With r2SCAN, we obtain for monoclinic F₅NaPa (C2/c, no. 15) a distance between the nearest protactinium and fluorine atoms of 2.13 Å and a distance between the nearest sodium and fluorine atoms of 2.20 Å.
Calculations on CaSi(PO4)2 (P-3) with r2SCAN yield a distance between the nearest phosphorus and oxygen atoms of 1.50 Å, a distance between the nearest silicon and oxygen atoms of 1.76 Å and a distance between the nearest calcium and oxygen atoms of 2.71 Å.
With r2SCAN+U, we obtain for Sr2MnPaO6 (I4/mmm) a distance between the nearest manganese and oxygen atoms of 1.92 Å, a distance between the nearest protactinium and oxygen atoms of 2.11 Å and a distance between the nearest strontium and oxygen atoms of 2.88 Å.
Calculations on Sc6InSi2 (Immm) with r2SCAN yield a nearest-neighbour Si–Si distance of 2.39 Å, a distance between the nearest scandium and silicon atoms of 2.66 Å and a distance between the nearest scandium and indium atoms of 3.00 Å.
With r2SCAN+U, we obtain for monoclinic Cl₂Cu₃F₆Ge (C2/m, no. 12) a distance between the nearest germanium and fluorine atoms of 1.80 Å, a distance between the nearest copper and fluorine atoms of 2.23 Å and a distance between the nearest copper and chlorine atoms of 2.24 Å.
Calculations on orthorhombic FrO₆PuSb (Imma, no. 74) with r2SCAN+U yield a distance between the nearest antimony and oxygen atoms of 1.96 Å, a distance between the nearest plutonium and oxygen atoms of 2.04 Å and a distance between the nearest francium and oxygen atoms of 3.26 Å.
Calculations on tetragonal As₂MgPd₇ (I4/mmm, no. 139) with r2SCAN yield a distance between the nearest palladium and arsenic atoms of 2.46 Å, a distance between the nearest magnesium and palladium atoms of 2.81 Å and a nearest-neighbour Pd–Pd distance of 2.81 Å.
With r2SCAN+U, we obtain for Li2CuCdCl6 (C2/c) a distance between the nearest copper and chlorine atoms of 2.27 Å, a distance between the nearest lithium and chlorine atoms of 2.33 Å and a distance between the nearest cadmium and chlorine atoms of 2.59 Å.
Calculations on Ca2FeN2 (C2/m) with r2SCAN yield a distance between the nearest iron and nitrogen atoms of 1.87 Å and a distance between the nearest calcium and nitrogen atoms of 2.32 Å.
With r2SCAN, we obtain for BaSr (P63/mmc) a distance between the nearest barium and strontium atoms of 4.42 Å.
With r2SCAN, we obtain for cubic InK₂O₆Pu (Fm-3m, no. 225) a distance between the nearest plutonium and oxygen atoms of 2.00 Å, a distance between the nearest indium and oxygen atoms of 2.16 Å and a distance between the nearest potassium and oxygen atoms of 2.94 Å.
With r2SCAN, we obtain for MgTiPdAu (F-43m) a distance between the nearest magnesium and palladium atoms of 2.77 Å, a distance between the nearest titanium and gold atoms of 2.77 Å and a distance between the nearest titanium and palladium atoms of 2.77 Å.
Calculations on hexagonal Ag₅Sb (P-62m, no. 189) with r2SCAN yield a nearest-neighbour Ag–Ag distance of 2.92 Å and a distance between the nearest silver and antimony atoms of 2.97 Å.
Calculations on orthorhombic K₄Nb₂OS₁₀ (Pca2₁, no. 29) with r2SCAN+rVV10 yield a distance between the nearest niobium and oxygen atoms of 1.76 Å, a nearest-neighbour S–S distance of 2.07 Å, a distance between the nearest niobium and sulfur atoms of 2.26 Å, a distance between the nearest potassium and oxygen atoms of 2.62 Å and a distance between the nearest potassium and sulfur atoms of 3.04 Å.
With r2SCAN, we obtain for tetragonal CuGe₄Ir₃Sr₂ (P-4m2, no. 115) a distance between the nearest iridium and germanium atoms of 2.50 Å, a distance between the nearest copper and germanium atoms of 2.51 Å and a distance between the nearest strontium and iridium atoms of 3.31 Å.
With r2SCAN, we obtain for tetragonal Al₂CrNi (P4/mmm, no. 123) a distance between the nearest chromium and aluminum atoms of 2.57 Å and a distance between the nearest nickel and aluminum atoms of 2.57 Å.
With r2SCAN, we obtain for tetragonal Fe₂Pd₉Rh (P4/mmm, no. 123) a distance between the nearest iron and palladium atoms of 2.71 Å, a nearest-neighbour Pd–Pd distance of 2.72 Å and a distance between the nearest rhodium and palladium atoms of 2.74 Å.
With r2SCAN, we obtain for CuAu4Al (Cmmm) a distance between the nearest gold and aluminum atoms of 2.58 Å and a distance between the nearest copper and gold atoms of 2.71 Å.
Calculations on monoclinic S₅Y₆ (C2/m, no. 12) with r2SCAN yield a distance between the nearest yttrium and sulfur atoms of 2.72 Å.
Calculations on monoclinic double perovskite NbO₆Sr₂Yb with r2SCAN yield a distance between the nearest niobium and oxygen atoms of 1.99 Å, a distance between the nearest ytterbium and oxygen atoms of 2.20 Å and a distance between the nearest strontium and oxygen atoms of 2.52 Å.
Calculations on monoclinic C₁₉H₁₆BrOP (P2₁, no. 4) with r2SCAN+rVV10 yield a distance between the nearest carbon and hydrogen atoms of 1.08 Å, a distance between the nearest carbon and oxygen atoms of 1.35 Å, a nearest-neighbour C–C distance of 1.39 Å, a distance between the nearest carbon and phosphorus atoms of 1.82 Å and a distance between the nearest carbon and bromine atoms of 1.91 Å.
With r2SCAN+rVV10, we obtain for monoclinic C₁₁H₁₆ClN₅O₂ (Cc, no. 9) a distance between the nearest carbon and hydrogen atoms of 1.08 Å, a distance between the nearest carbon and nitrogen atoms of 1.31 Å, a distance between the nearest carbon and oxygen atoms of 1.42 Å and a distance between the nearest carbon and chlorine atoms of 1.75 Å.
Calculations on orthorhombic CoTiV (Cmcm, no. 63) with r2SCAN yield a distance between the nearest vanadium and cobalt atoms of 2.51 Å and a distance between the nearest titanium and cobalt atoms of 2.54 Å.
Calculations on monoclinic Cl₈ORe₂ (C2/m, no. 12) with r2SCAN+rVV10 yield a distance between the nearest rhenium and oxygen atoms of 1.82 Å and a distance between the nearest rhenium and chlorine atoms of 2.24 Å.